Relaxed structures from a DFT study of N on O's site next to N on O's site in La2O3 (P-3m1); at a 4-fold site of O

They can include metastable forms, forms that only their symmetry keeps from distorting, and reference structures, such as a clean host or a free molecule. Many lattices were held, and may come from another functional. Learned potentials proposed many of the starting structures, and made any amorphous part.

A supercell with the defect (28 La, 2 N and 40 O atoms, charge +4), relaxed in r2SCAN:
70
Lattice="9.8381 -3.408 0 1.9676 -10.224 -6.127 -1.9676 10.224 -6.127" pbc="T T T"
La 5.961 -1.166 -10.805
La 2.002 -1.122 -10.713
La -0.004 2.339 -10.749
La 7.76 -4.521 -10.596
O 9.794 -5.724 -10.222
O 5.85 1.098 -10.238
O 3.967 -2.311 -10.14
O 7.908 -2.279 -10.11
O 1.978 1.168 -10.137
O 5.952 -1.14 -8.401
O 3.951 2.314 -8.425
O 7.794 2.457 -8.372
O 3.906 -4.542 -8.268
O -0.01 2.336 -8.292
O 9.836 -7.99 -8.243
O 7.846 -4.51 -8.237
O 2.018 -1.099 -8.156
O 5.965 -7.918 -8.14
La 4.053 -2.3 -7.782
La 1.985 1.293 -7.769
La 9.811 -5.701 -7.666
La 5.882 1.126 -7.711
La 3.91 4.547 -7.68
La -0.077 4.638 -7.655
La 7.878 -9.175 -7.594
La 1.98 -5.752 -7.629
La 5.852 -5.655 -7.573
La 7.886 -2.206 -7.624
La 7.595 4.361 -6.947
O 5.686 -10.41 -6.315
O 3.874 -6.87 -6.212
O 4.108 0.103 -6.178
O 7.796 0.06 -6.152
O 3.944 6.721 -6.179
O -0.013 6.893 -6.241
O 5.9 -3.318 -6.071
O 2.051 3.342 -6.099
O 5.736 3.298 -6.075
O 9.907 -10.173 -6.04
O 1.829 -3.306 -5.972
O 0.021 -0.08 -6.007
O 8.097 -6.636 -5.935
La 2.252 -0.96 -5.304
La 9.817 -8.018 -4.693
La 5.904 -7.871 -4.657
La 7.786 -4.499 -4.683
La 3.852 -4.421 -4.586
La 5.935 -1.145 -4.57
La 0.085 2.172 -4.597
La 1.96 5.61 -4.627
La 7.862 2.107 -4.483
La 3.965 2.277 -4.541
O 5.83 -5.612 -4.044
O 0.019 4.474 -3.959
O 1.952 -5.642 -3.939
O 7.905 -2.287 -3.943
O 3.808 -2.11 -3.887
O 2.054 0.947 -3.879
O 3.894 4.544 -3.85
O 5.895 1.088 -3.827
N 0.589 -1.902 -3.4
N 1.362 -1.47 -2.724
O 8.002 -4.711 -2.236
O 3.909 -4.534 -2.181
O 0.024 2.227 -2.184
O 5.983 -1.21 -2.081
La 7.961 -2.401 -1.537
La 4.025 -2.321 -1.442
La 1.997 1.199 -1.43
O 0.143 -0.11 -0.152

A supercell with the defect (28 La, 2 N and 40 O atoms, charge +4), relaxed in HSE06:
70
Lattice="9.8381 -3.408 0 1.9676 -10.224 -6.127 -1.9676 10.224 -6.127" pbc="T T T"
La 5.962 -1.171 -10.795
La 1.992 -1.125 -10.726
La -0.009 2.353 -10.738
La 7.768 -4.521 -10.574
O 5.83 1.09 -10.252
O 9.79 -5.725 -10.219
O 3.96 -2.317 -10.149
O 7.908 -2.276 -10.109
O 1.969 1.168 -10.143
O 5.946 -1.146 -8.41
O 3.941 2.314 -8.425
O 7.777 2.448 -8.387
O 3.903 -4.544 -8.268
O -0.014 2.345 -8.296
O 9.841 -7.989 -8.235
O 7.85 -4.503 -8.229
O 2.022 -1.097 -8.158
O 5.981 -7.911 -8.125
La 4.044 -2.299 -7.804
La 1.973 1.294 -7.781
La 9.818 -5.697 -7.652
La 5.874 1.119 -7.718
La 3.901 4.546 -7.685
La -0.099 4.656 -7.669
La 7.886 -9.18 -7.612
La 1.981 -5.767 -7.64
La 5.849 -5.65 -7.583
La 7.883 -2.195 -7.635
La 7.574 4.349 -6.952
O 5.649 -10.44 -6.339
O 3.866 -6.886 -6.228
O 4.111 0.095 -6.178
O 7.771 0.078 -6.175
O 3.938 6.719 -6.185
O -0.047 6.875 -6.246
O 5.906 -3.316 -6.064
O 2.075 3.325 -6.077
O 5.734 3.304 -6.073
O 9.912 -10.158 -6.023
O 1.826 -3.274 -5.955
O 0.053 -0.064 -6.005
O 8.132 -6.603 -5.912
La 2.27 -0.948 -5.299
La 9.806 -8.032 -4.702
La 7.759 -4.493 -4.689
La 5.892 -7.866 -4.638
La 3.842 -4.402 -4.568
La 5.942 -1.143 -4.565
La 0.105 2.156 -4.581
La 1.961 5.598 -4.616
La 7.87 2.109 -4.47
La 3.97 2.284 -4.533
O 5.815 -5.612 -4.047
O 0.02 4.466 -3.955
O 1.951 -5.634 -3.942
O 7.91 -2.284 -3.948
O 3.825 -2.109 -3.877
O 2.068 0.956 -3.865
O 5.903 1.088 -3.825
O 3.898 4.549 -3.841
N 0.595 -1.899 -3.399
N 1.361 -1.484 -2.723
O 7.984 -4.712 -2.245
O 3.901 -4.537 -2.175
O 0.022 2.22 -2.181
O 5.995 -1.209 -2.077
La 7.968 -2.419 -1.554
La 4.05 -2.328 -1.435
La 2.006 1.212 -1.422
O 0.142 -0.139 -0.167

A supercell with the defect (28 La, 2 N and 40 O atoms, charge +4), relaxed in PBEsol:
70
Lattice="9.8381 -3.408 0 1.9676 -10.224 -6.127 -1.9676 10.224 -6.127" pbc="T T T"
La 5.962 -1.163 -10.792
La 1.996 -1.12 -10.721
La -0.01 2.355 -10.735
La 7.77 -4.525 -10.583
O 9.795 -5.723 -10.214
O 5.839 1.096 -10.228
O 3.961 -2.312 -10.139
O 7.906 -2.277 -10.105
O 1.969 1.171 -10.132
O 5.944 -1.146 -8.406
O 3.942 2.312 -8.422
O 7.786 2.441 -8.374
O 3.905 -4.545 -8.274
O -0.015 2.344 -8.294
O 9.841 -7.992 -8.244
O 5.972 -7.917 -8.15
O 7.85 -4.509 -8.239
O 2.017 -1.098 -8.163
La 4.041 -2.297 -7.795
La 1.977 1.29 -7.773
La 9.815 -5.701 -7.656
La 5.877 1.122 -7.708
La 3.9 4.546 -7.68
La -0.088 4.652 -7.665
La 7.88 -9.176 -7.615
La 1.983 -5.768 -7.643
La 5.849 -5.658 -7.586
La 7.879 -2.201 -7.635
La 7.589 4.357 -6.963
O 5.661 -10.427 -6.329
O -0.032 6.886 -6.253
O 3.866 -6.894 -6.24
O 4.107 0.102 -6.171
O 7.763 0.064 -6.166
O 3.927 6.723 -6.189
O 5.915 -3.32 -6.062
O 2.079 3.338 -6.085
O 5.738 3.3 -6.079
O 9.912 -10.152 -6.011
O 1.826 -3.283 -5.954
O 0.037 -0.076 -5.998
O 8.115 -6.616 -5.921
La 2.256 -0.957 -5.287
La 9.811 -8.024 -4.695
La 7.77 -4.5 -4.687
La 5.898 -7.869 -4.635
La 3.849 -4.404 -4.57
La 5.942 -1.143 -4.57
La 0.093 2.158 -4.585
La 1.964 5.603 -4.616
La 7.865 2.113 -4.477
La 3.966 2.28 -4.543
O 5.818 -5.616 -4.037
O 0.02 4.467 -3.957
O 1.955 -5.633 -3.934
O 7.907 -2.291 -3.94
O 3.827 -2.113 -3.884
O 2.058 0.963 -3.878
O 5.902 1.09 -3.827
O 3.9 4.549 -3.845
N 0.581 -1.907 -3.402
N 1.366 -1.469 -2.724
O 7.982 -4.709 -2.238
O 3.903 -4.531 -2.183
O 0.017 2.219 -2.19
O 5.992 -1.205 -2.086
La 7.961 -2.417 -1.553
La 4.039 -2.323 -1.437
La 2 1.203 -1.428
O 0.147 -0.13 -0.169

A supercell with the defect (28 La, 2 N and 40 O atoms, charge +4), relaxed in RPBE:
70
Lattice="9.8381 -3.408 0 1.9676 -10.224 -6.127 -1.9676 10.224 -6.127" pbc="T T T"
La 5.965 -1.169 -10.807
La 1.999 -1.122 -10.715
La -0.004 2.343 -10.747
La 7.763 -4.522 -10.591
O 9.796 -5.723 -10.213
O 5.844 1.094 -10.248
O 3.967 -2.313 -10.15
O 7.913 -2.279 -10.11
O 1.978 1.169 -10.142
O 5.953 -1.141 -8.403
O 3.953 2.318 -8.423
O 7.787 2.455 -8.379
O 3.901 -4.541 -8.268
O -0.01 2.338 -8.284
O 9.835 -7.99 -8.237
O 7.847 -4.508 -8.228
O 2.017 -1.098 -8.165
O 5.97 -7.914 -8.13
La 4.051 -2.298 -7.787
La 1.987 1.294 -7.77
La 9.814 -5.699 -7.663
La 5.883 1.124 -7.709
La -0.085 4.643 -7.653
La 3.911 4.551 -7.678
La 7.877 -9.178 -7.595
La 1.979 -5.756 -7.63
La 5.848 -5.651 -7.571
La 7.885 -2.203 -7.622
La 7.595 4.362 -6.954
O 5.674 -10.416 -6.328
O 3.871 -6.867 -6.212
O 4.108 0.103 -6.181
O 7.787 0.068 -6.162
O 3.954 6.714 -6.177
O -0.02 6.89 -6.248
O 5.893 -3.311 -6.073
O 2.059 3.334 -6.088
O 5.738 3.299 -6.071
O 9.911 -10.177 -6.039
O 1.835 -3.302 -5.969
O 0.028 -0.079 -6.002
O 8.106 -6.628 -5.924
La 2.252 -0.961 -5.296
La 9.814 -8.017 -4.697
La 5.904 -7.867 -4.656
La 7.789 -4.501 -4.685
La 3.849 -4.415 -4.585
La 5.935 -1.148 -4.572
La 0.093 2.168 -4.597
La 1.96 5.607 -4.63
La 7.859 2.109 -4.481
La 3.963 2.279 -4.542
O 5.827 -5.608 -4.048
O 7.906 -2.285 -3.95
O 0.018 4.473 -3.967
O 1.951 -5.639 -3.939
O 3.812 -2.109 -3.88
O 2.061 0.949 -3.872
O 5.893 1.085 -3.828
O 3.893 4.544 -3.848
N 0.587 -1.912 -3.404
N 1.371 -1.475 -2.721
O 7.999 -4.713 -2.243
O 3.907 -4.537 -2.173
O 0.024 2.226 -2.185
O 5.986 -1.213 -2.076
La 7.964 -2.406 -1.539
La 4.023 -2.32 -1.44
La 2 1.197 -1.426
O 0.141 -0.112 -0.155
